First-principles data

Q: What does RPBE on rescaled r2SCAN geometries give for a free-standing (111) slab, 1.76 nm thick, of rhodium metal (Fm-3m, No. 225) (8 layers of atoms, upper face decorated with ordered hydrogen adatoms (8 nm⁻²), J ∥ [10-1], T = 300 K) (remark: not checked against measurements; functionals differ widely on its moments)?
A: The ballistic conductance per width (Fermi level shifted by -0.2 eV) is 39.2 G₀/nm, the ballistic conductance per width (Fermi level shifted by -0.1 eV) is 37.5 G₀/nm, the ballistic conductance per width (Fermi level shifted by +0.1 eV) is 38.1 G₀/nm and the ballistic conductance per width (Fermi level shifted by +0.2 eV) is 36.7 G₀/nm.

Task: estimate the RPBE on rescaled r2SCAN geometries result for a free-standing (100) slab, 0.69 nm thick, of zirconium nitride (Fm-3m, No. 225) (3 ML, T = 300 K, I ∥ [001]) (remark: not checked against measurements).
Answer: ballistic conductance per width (Fermi level shifted by -0.2 eV) 7.15 G₀/nm, ballistic conductance per width (Fermi level shifted by -0.1 eV) 7.74 G₀/nm, ballistic conductance per width (Fermi level shifted by +0.1 eV) 8.01 G₀/nm and ballistic conductance per width (Fermi level shifted by +0.2 eV) 8.33 G₀/nm

Q: What does RPBE on rescaled r2SCAN geometries give for a free-standing (100) slab, 0.63 nm thick, of molybdenum (Im-3m, No. 229) (4 layers of atoms, upper face decorated with ordered nitrogen adatoms (10.1 nm⁻²), J ∥ [011], T = 300 K) (remark: not checked against measurements; functionals differ widely on its moments)?
A: The ballistic conductance per width (Fermi level shifted by -0.2 eV) is 7.95 G₀/nm, the ballistic conductance per width (Fermi level shifted by -0.1 eV) is 9.43 G₀/nm, the ballistic conductance per width (Fermi level shifted by +0.1 eV) is 10.2 G₀/nm and the ballistic conductance per width (Fermi level shifted by +0.2 eV) is 10.4 G₀/nm.

Task: estimate the PBEsol on rescaled r2SCAN geometries result for a free-standing 0.64 nm thick (100) film of TiN (Fm-3m) (3 atomic layers, with 5.6 O atoms/nm² adsorbed in an ordered layer on the top face, 300 K, current along [011]) (remark: not checked against measurements; partly reconstructed from the ideal cut).
Answer: ballistic conductance per width (Fermi level shifted by -0.2 eV) 5.83 G₀/nm, ballistic conductance per width (Fermi level shifted by -0.1 eV) 6.27 G₀/nm, ballistic conductance per width (Fermi level shifted by +0.1 eV) 6.46 G₀/nm and ballistic conductance per width (Fermi level shifted by +0.2 eV) 6.64 G₀/nm

Task: estimate the r²SCAN result for a free-standing 4.01 nm thick (111) film of Al3Sc (Pm-3m) (17 atomic layers, 300 K, current along [1-21]) (remark: not checked against measurements).
Answer: ballistic conductance per width 21.1 G₀/nm, ballistic conductance per cross-sectional area 0.407 ×10¹⁵ S/m², ratio to the bulk's ballistic conductance per area 0.723 and ratio to the bulk's conductivity (at the same constant relaxation time) 0.505

Q: What does PBEsol + non-self-consistent spin-orbit coupling on rescaled r2SCAN geometries give for a free-standing (111) slab, 0.84 nm thick, of AlPt (P213, No. 198) (12-atomic-layer slab, asymmetrically terminated, top ending in Pt and truncated 0.87 Å above the next Al layer, 300 K, J ∥ [1-21]) (remark: not checked against measurements)?
A: The ballistic conductance per width (Fermi level shifted by -0.2 eV) is 3.49 G₀/nm, the ballistic conductance per width (Fermi level shifted by -0.1 eV) is 3.12 G₀/nm, the ballistic conductance per width (Fermi level shifted by +0.1 eV) is 2.22 G₀/nm and the ballistic conductance per width (Fermi level shifted by +0.2 eV) is 2.27 G₀/nm.

Task: estimate the PBEsol + non-self-consistent spin-orbit coupling on rescaled r2SCAN geometries result for a free-standing (100) slab, 1.9 nm thick, of ruthenium monosilicide (Pm-3m, No. 221) (13-atomic-layer slab, Si termination on both surfaces, 300 K, current ∥ [010]) (remark: not checked against measurements).
Answer: ballistic conductance per width 16.0 G₀/nm, ballistic conductance per cross-sectional area 0.655 ×10¹⁵ S/m², ratio to the bulk's ballistic conductance per area 1.49 and ratio to the bulk's conductivity (at the same constant relaxation time) 0.788

Q: What does r2SCAN on rescaled PBEsol geometries give for a free-standing (110) slab, 1.2 nm thick, of cobalt aluminide (Pm-3m, No. 221) (6 layers of atoms, upper face decorated with ordered oxygen adatoms (8.9 nm⁻²), J ∥ [1-10], T = 300 K) (remark: not checked against measurements)?
A: The ballistic conductance per width (Fermi level shifted by -0.2 eV) is 5.48 G₀/nm, the ballistic conductance per width (Fermi level shifted by -0.1 eV) is 5.14 G₀/nm, the ballistic conductance per width (Fermi level shifted by +0.1 eV) is 4.22 G₀/nm and the ballistic conductance per width (Fermi level shifted by +0.2 eV) is 4.34 G₀/nm.

Q: What does r²SCAN give for a free-standing (001) slab, 1.77 nm thick, of niobium arsenide (I41md, No. 109) (thickness: 12 atomic layers, termination: asymmetric (Nb on top), top-side adsorbate: ordered F at 8.3 atoms/nm², temperature: 300 K, transport axis: in-plane <100> with the higher conductance) (remark: not checked against measurements)?
A: The ballistic conductance per width (Fermi level shifted by -0.2 eV) is 10.5 G₀/nm, the ballistic conductance per width (Fermi level shifted by -0.1 eV) is 9.56 G₀/nm, the ballistic conductance per width (Fermi level shifted by +0.1 eV) is 5.90 G₀/nm and the ballistic conductance per width (Fermi level shifted by +0.2 eV) is 4.59 G₀/nm.

Q: What does RPBE on rescaled r2SCAN geometries give for a free-standing (110) slab, 1.05 nm thick, of rhodium aluminide (Pm-3m, No. 221) (5 ML, T = 300 K, I ∥ [001]) (remark: not checked against measurements)?
A: The ballistic conductance per width is 9.01 G₀/nm, the ballistic conductance per cross-sectional area is 0.654 ×10¹⁵ S/m², the ratio to the bulk's ballistic conductance per area is 1.37 and the ratio to the bulk's conductivity (at the same constant relaxation time) is 1.18.

Task: estimate the RPBE on rescaled PBEsol geometries result for a free-standing (111) slab, 2.94 nm thick, of platinum (Fm-3m, No. 225) (13 ML, T = 300 K, I ∥ [1-21]) (remark: not checked against measurements).
Answer: ballistic conductance per width 65.3 G₀/nm, ballistic conductance per cross-sectional area 1.69 ×10¹⁵ S/m², ratio to the bulk's ballistic conductance per area 0.828 and ratio to the bulk's conductivity (at the same constant relaxation time) 0.712

Q: What does r²SCAN give for a free-standing 0.77 nm thick (100) film of Ir (Fm-3m) (4 atomic layers, with 6.7 N atoms/nm² adsorbed in an ordered layer on the top face, 300 K, current along [001]) (remark: not checked against measurements)?
A: The ballistic conductance per width is 12.8 G₀/nm, the ballistic conductance per cross-sectional area is 1.28 ×10¹⁵ S/m², the ratio to the bulk's ballistic conductance per area is 0.635, the ratio to the bulk's conductivity (at the same constant relaxation time) is 0.396 and the ratio to the clean film's ballistic conductance (along the same crystal direction) is 0.575.

Task: estimate the RPBE on rescaled r2SCAN geometries result for a free-standing 1.12 nm thick (10-10) film of MoP (P-6m2) (8 atomic layers, unlike faces with the top one P-terminated, with 9.7 F atoms/nm² adsorbed in an ordered layer on the top face, 300 K, current along [0001]) (remark: not checked against measurements).
Answer: ballistic conductance per width (Fermi level shifted by -0.2 eV) 10.0 G₀/nm, ballistic conductance per width (Fermi level shifted by -0.1 eV) 7.99 G₀/nm, ballistic conductance per width (Fermi level shifted by +0.1 eV) 7.81 G₀/nm and ballistic conductance per width (Fermi level shifted by +0.2 eV) 7.97 G₀/nm

Task: estimate the RPBE on rescaled r2SCAN geometries result for a free-standing 1.2 nm thick (100) film of Al (Fm-3m) (6 atomic layers, 300 K, current along [001]) (remark: not checked against measurements).
Answer: ballistic conductance per width 23.0 G₀/nm, ballistic conductance per cross-sectional area 1.46 ×10¹⁵ S/m², ratio to the bulk's ballistic conductance per area 0.957 and ratio to the bulk's conductivity (at the same constant relaxation time) 0.894

Q: What does r²SCAN give for a free-standing (110) slab, 1.06 nm thick, of AlIr (Pm-3m, No. 221) (5 layers of atoms, upper face decorated with ordered oxygen adatoms (7.9 nm⁻²), J ∥ [1-10], T = 300 K) (remark: not checked against measurements)?
A: The ballistic conductance per width is 3.97 G₀/nm, the ballistic conductance per cross-sectional area is 0.291 ×10¹⁵ S/m², the ratio to the bulk's ballistic conductance per area is 0.950, the ratio to the bulk's conductivity (at the same constant relaxation time) is 0.664 and the ratio to the clean film's ballistic conductance (along the same crystal direction) is 0.550.

Q: What does RPBE on rescaled r2SCAN geometries give for a free-standing 0.71 nm thick (100) film of CoSi2 (Fm-3m) (5 atomic layers, both faces Si-terminated, with 7.1 Cl atoms/nm² adsorbed in an ordered layer on the top face, 300 K, current along [011]) (remark: not checked against measurements)?
A: The ballistic conductance per width (Fermi level shifted by -0.2 eV) is 7.15 G₀/nm, the ballistic conductance per width (Fermi level shifted by -0.1 eV) is 6.82 G₀/nm, the ballistic conductance per width (Fermi level shifted by +0.1 eV) is 7.79 G₀/nm and the ballistic conductance per width (Fermi level shifted by +0.2 eV) is 7.57 G₀/nm.

Q: What does r²SCAN give for a free-standing (100) slab, 2.99 nm thick, of niobium (Im-3m, No. 229) (18 ML, T = 300 K, I ∥ [011]) (remark: not checked against measurements)?
A: The ballistic conductance per width is 51.6 G₀/nm, the ballistic conductance per cross-sectional area is 1.34 ×10¹⁵ S/m², the ratio to the bulk's ballistic conductance per area is 0.725 and the ratio to the bulk's conductivity (at the same constant relaxation time) is 0.631.

Task: estimate the RPBE on rescaled r2SCAN geometries result for a free-standing 1.84 nm thick (010) film of NiSi (Pnma) (11 atomic layers, with 3.5 H atoms/nm² adsorbed in an ordered layer on the top face, 300 K, current along [100]) (remark: not checked against measurements).
Answer: ballistic conductance per width (Fermi level shifted by -0.2 eV) 10.8 G₀/nm, ballistic conductance per width (Fermi level shifted by -0.1 eV) 11.2 G₀/nm, ballistic conductance per width (Fermi level shifted by +0.1 eV) 12.3 G₀/nm and ballistic conductance per width (Fermi level shifted by +0.2 eV) 12.0 G₀/nm

Q: What does RPBE on rescaled r2SCAN geometries give for a free-standing 0.68 nm thick (110) film of MoSi2 (I4/mmm) (3 atomic layers, with 5.6 O atoms/nm² adsorbed in an ordered layer on the top face, 300 K, current along [1-10]) (remark: not checked against measurements)?
A: The ballistic conductance per width is 3.60 G₀/nm, the ballistic conductance per cross-sectional area is 0.407 ×10¹⁵ S/m², the ratio to the bulk's ballistic conductance per area is 3.51, the ratio to the bulk's conductivity (at the same constant relaxation time) is 2.19 and the ratio to the clean film's ballistic conductance (along the same crystal direction) is 0.645.

Q: What does RPBE on rescaled r2SCAN geometries give for a free-standing (111) slab, 1.24 nm thick, of copper (Fm-3m, No. 225) (6 layers of atoms, upper face decorated with ordered hydrogen adatoms (9 nm⁻²), J ∥ [1-21], T = 300 K) (remark: not checked against measurements)?
A: The ballistic conductance per width is 13.8 G₀/nm, the ballistic conductance per cross-sectional area is 0.838 ×10¹⁵ S/m², the ratio to the bulk's ballistic conductance per area is 0.781, the ratio to the bulk's conductivity (at the same constant relaxation time) is 0.555 and the ratio to the clean film's ballistic conductance (along the same crystal direction) is 0.786.

Q: What does RPBE on rescaled r2SCAN geometries give for a free-standing (10-10) slab, 0.76 nm thick, of tantalum nitride (P-6m2, No. 187) (thickness: 6 atomic layers, surfaces: nonequivalent, top termination: Ta, temperature: 300 K, current direction: [1-210]) (remark: not checked against measurements)?
A: The ballistic conductance per width is 6.19 G₀/nm, the ballistic conductance per cross-sectional area is 0.623 ×10¹⁵ S/m², the ratio to the bulk's ballistic conductance per area is 15.1 and the ratio to the bulk's conductivity (at the same constant relaxation time) is 16.7.

Task: estimate the RPBE on rescaled r2SCAN geometries result for a free-standing (001) slab, 1.17 nm thick, of tungsten disilicide (I4/mmm, No. 139) (9 atomic layers thick, terminated on each side by Si 1.29 Å above the next W plane before relaxation, current in the [010] direction at 300 K) (remark: not checked against measurements).
Answer: ballistic conductance per width (Fermi level shifted by -0.2 eV) 7.57 G₀/nm, ballistic conductance per width (Fermi level shifted by -0.1 eV) 5.94 G₀/nm, ballistic conductance per width (Fermi level shifted by +0.1 eV) 7.56 G₀/nm and ballistic conductance per width (Fermi level shifted by +0.2 eV) 9.00 G₀/nm

Task: estimate the r²SCAN result for a free-standing (111) slab, 1.08 nm thick, of rhodium silicide (P213, No. 198) (16-atomic-layer slab, asymmetrically terminated, top ending in Rh and truncated 0.81 Å above the next Si layer, 300 K, J ∥ [10-1]) (remark: not checked against measurements).
Answer: ballistic conductance per width (Fermi level shifted by -0.2 eV) 2.69 G₀/nm, ballistic conductance per width (Fermi level shifted by -0.1 eV) 3.18 G₀/nm, ballistic conductance per width (Fermi level shifted by +0.1 eV) 1.87 G₀/nm and ballistic conductance per width (Fermi level shifted by +0.2 eV) 0.792 G₀/nm

Q: What does r²SCAN give for a free-standing (0001) slab, 0.63 nm thick, of vanadium disilicide (P6222, No. 180) (3 ML, T = 300 K, I ∥ [10-10]) (remark: not checked against measurements; magnetic here, unlike the bulk, perhaps spuriously)?
A: The ballistic conductance per width is 2.30 G₀/nm, the ballistic conductance per cross-sectional area is 0.281 ×10¹⁵ S/m², the ratio to the bulk's ballistic conductance per area is 0.700, the ratio to the bulk's conductivity (at the same constant relaxation time) is 1.06 and the share of the ballistic conductance in the majority spin channel is 36 %.

Task: estimate the RPBE on rescaled r2SCAN geometries result for a free-standing 1.9 nm thick (111) film of Ag (Fm-3m) (8 atomic layers, 300 K, current along [10-1]) (remark: not checked against measurements).
Answer: ballistic conductance per width 21.6 G₀/nm, ballistic conductance per cross-sectional area 0.860 ×10¹⁵ S/m², ratio to the bulk's ballistic conductance per area 0.992 and ratio to the bulk's conductivity (at the same constant relaxation time) 0.961

Task: estimate the RPBE on rescaled r2SCAN geometries result for a free-standing (11-20) slab, 1.17 nm thick, of tungsten carbide (P-6m2, No. 187) (8 ML, T = 300 K, I ∥ [0001]) (remark: not checked against measurements; functionals differ widely on its moments).
Answer: ballistic conductance per width 7.02 G₀/nm, ballistic conductance per cross-sectional area 0.463 ×10¹⁵ S/m², ratio to the bulk's ballistic conductance per area 2.03, ratio to the bulk's conductivity (at the same constant relaxation time) 1.49 and share of the ballistic conductance in the majority spin channel 62 %

Q: What does r²SCAN give for a free-standing 0.65 nm thick (11-20) film of Pd2Si (P-62m) (10 atomic layers, unlike faces with the top one Pd-terminated and cut 0.44 Å above the next Pd layer, 300 K, current along [0001]) (remark: not checked against measurements)?
A: The ballistic conductance per width (Fermi level shifted by -0.2 eV) is 5.23 G₀/nm, the ballistic conductance per width (Fermi level shifted by -0.1 eV) is 5.41 G₀/nm, the ballistic conductance per width (Fermi level shifted by +0.1 eV) is 4.03 G₀/nm and the ballistic conductance per width (Fermi level shifted by +0.2 eV) is 3.48 G₀/nm.

Task: estimate the r²SCAN result for a free-standing 0.43 nm thick (111) film of RuAl (Pm-3m) (5 atomic layers, both faces Al-terminated, 300 K, current along [1-21]) (remark: not checked against measurements; magnetic here, unlike the bulk, perhaps spuriously; functionals differ widely on its moments).
Answer: ballistic conductance per width 5.25 G₀/nm, ballistic conductance per cross-sectional area 0.944 ×10¹⁵ S/m², ratio to the bulk's ballistic conductance per area 0.691, ratio to the bulk's conductivity (at the same constant relaxation time) 0.462 and share of the ballistic conductance in the majority spin channel 55 %

Q: What does RPBE on rescaled r2SCAN geometries give for a free-standing (110) slab, 1.17 nm thick, of tantalum (Im-3m, No. 229) (5 layers of atoms, upper face decorated with ordered chlorine adatoms (6.5 nm⁻²), J ∥ [1-1-1], T = 300 K) (remark: not checked against measurements)?
A: The ballistic conductance per width is 16.2 G₀/nm, the ballistic conductance per cross-sectional area is 1.06 ×10¹⁵ S/m², the ratio to the bulk's ballistic conductance per area is 0.628, the ratio to the bulk's conductivity (at the same constant relaxation time) is 0.411 and the ratio to the clean film's ballistic conductance (along the same crystal direction) is 0.869.

Q: What does RPBE on rescaled r2SCAN geometries give for a free-standing (110) slab, 1.35 nm thick, of tungsten (Im-3m, No. 229) (6 ML, T = 300 K, I ∥ [1-1-1]) (remark: not checked against measurements)?
A: The ballistic conductance per width is 18.9 G₀/nm, the ballistic conductance per cross-sectional area is 1.08 ×10¹⁵ S/m², the ratio to the bulk's ballistic conductance per area is 1.25 and the ratio to the bulk's conductivity (at the same constant relaxation time) is 1.02.

Task: estimate the PBEsol on rescaled r2SCAN geometries result for a free-standing (100) slab, 0.93 nm thick, of AlMo3 (Pm-3n, No. 223) (7-atomic-layer film at 300 K, mixed Al–Mo termination at each surface, current flow along the less conducting <100> direction in the film plane) (remark: not checked against measurements).
Answer: ballistic conductance per width (Fermi level shifted by -0.2 eV) 8.11 G₀/nm, ballistic conductance per width (Fermi level shifted by -0.1 eV) 7.77 G₀/nm, ballistic conductance per width (Fermi level shifted by +0.1 eV) 6.79 G₀/nm and ballistic conductance per width (Fermi level shifted by +0.2 eV) 7.30 G₀/nm

Q: What does GGA-PBEsol give for a free-standing 0.79 nm thick (0001) film of Co (P63/mmc) (4 atomic layers, 300 K, current along [11-20]) (remark: not checked against measurements; a lower magnetic state may have been missed)?
A: The ballistic conductance per width (Fermi level shifted by -0.2 eV) is 11.8 G₀/nm, the ballistic conductance per width (Fermi level shifted by -0.1 eV) is 11.8 G₀/nm, the ballistic conductance per width (Fermi level shifted by +0.1 eV) is 13.7 G₀/nm and the ballistic conductance per width (Fermi level shifted by +0.2 eV) is 15.0 G₀/nm.